DFT results

When CB electrons in Mg₂HgS₃ [No. 43] is calculated with r²SCAN + spin-orbit coupling, the Seebeck coefficient α for a doping density of 1e+18/cm³ at 300 K is -326 uV/K, the Seebeck coefficient α for a doping density of 1e+19/cm³ at 300 K is -146 uV/K and the Seebeck coefficient α for a doping density of 1e+20/cm³ at 300 K is -41 uV/K. When CB electrons in BaCu₄S₃ [No. 63] is calculated with r²SCAN + spin-orbit coupling (remark: The undoped crystal's own electrons and holes change the coefficient by 10 μV/K or more up to 10¹⁸ per cm³ at 300 K, up to 10¹⁹ at 600 K and up to 10¹⁹ at 900 K, and the second set's often at heavier doping and lower temperature too. Those values hang on the gap, and on giving electrons and holes the same relaxation time. r2SCAN usually makes a gap too narrow. HSE06 gives these bands a gap of 0.88 eV), the Seebeck coefficient α for a doping density of 1e+18/cm³ at 300 K is -318 uV/K, the Seebeck coefficient α for a doping density of 1e+19/cm³ at 300 K is -170 uV/K and the Seebeck coefficient α for a doping density of 1e+20/cm³ at 300 K is -52 uV/K. When CB electrons in LaWN₃ (lanthanum tungsten nitride) [No. 161] is calculated with r²SCAN + spin-orbit coupling (remark: The undoped crystal's own electrons and holes change the coefficient by 10 μV/K or more up to 10¹⁸ per cm³ at 900 K, and the second set's often at heavier doping and lower temperature too. Those values hang on the gap, and on giving electrons and holes the same relaxation time. r2SCAN usually makes a gap too narrow. HSE06 gives these bands a gap of 1.91 eV), the Seebeck coefficient α for a doping density of 1e+18/cm³ at 300 K is -638 uV/K, the Seebeck coefficient α for a doping density of 1e+19/cm³ at 300 K is -440 uV/K, the Seebeck coefficient α for a doping density of 1e+20/cm³ at 300 K is -244 uV/K and the Seebeck coefficient α for a doping density of 1e+21/cm³ at 300 K is -78 uV/K. When CB electrons in AgAuP₃ [No. 12] is calculated with HSE06 + spin-orbit coupling, the Seebeck coefficient α for a doping density of 1e+18/cm³ at 300 K is -349 uV/K, the Seebeck coefficient α for a doping density of 1e+19/cm³ at 300 K is -164 uV/K and the Seebeck coefficient α for a doping density of 1e+20/cm³ at 300 K is -44 uV/K.